First-principles data

Crystal	Symmetry	Case	Theory	Result
Ti₇Cr₆(101̄1)	R3̄m, no. 166	thickness t = 12.3 Å	r²SCAN	surface energy σ 2.5 J/m^2
IrPt₂	-	film, in (101̄0) orientation,, t_film ≈ 12 Å, surface ∥ parent {211}_cubic, outermost Pt → Ni	DFT-LDA	DOS near EF (about ±0.2 eV) 1.605 states/eV per atom; DOS spin polarization near EF -9.92 %; highest spin moment of any atom 0.638 μB
ScS (scandium monosulfide)	P6₃/mmc, no. 194	(101̄0) face, thickness t = 9.2 Å	HISS	DOS near EF (about ±0.2 eV) 0.488 states/eV per atom
Ti2Rh	I4/mmm	V substituting for Ti, 1 in 18	HSEsol	DOS near EF (about ±0.4 eV) 0.327 states/eV per atom